DFT results

## amorphous SiO2 slab bearing 4.1 OH per square nanometer of surface, band of the bend of CH bonded to two C and Ru (mixed with the C-C stretch of CH bonded to two C and Ru; the 2nd highest in wavenumber of 4 such; 2 modes per cell) at the reacting site before the step O-H* + O-Ru(C5H5)* → (O)2Ru* + CpH (earlier: RuCp2 binds at O-H and loses Cp as CpH), 1.5 nm² cell
r²SCAN+rVV10 results
remark: not checked against measurements; one small patch, and a learned potential made the glass
infrared intensity (per cell, field normal to the surface): 4.8 km/mol

## amorphous InGaZnO4 slab bearing 6.9 OH per square nanometer of surface, band of the bend of OH bonded to Ga and In (one mode per cell) at the reacting site after the step O-HfCl3* + H2O → O-HfCl2(OH)* + HCl (earlier: HfCl4 binds at O-H and loses Cl as HCl), 1.2 nm² cell
PBEsol results
remark: not checked against measurements; one small patch, and a learned potential made the glass; other bonds also changed, which the equation doesn't show; the product may have lower forms; rough, from few k-points
infrared intensity (per cell, summed over both in-plane directions): 89 km/mol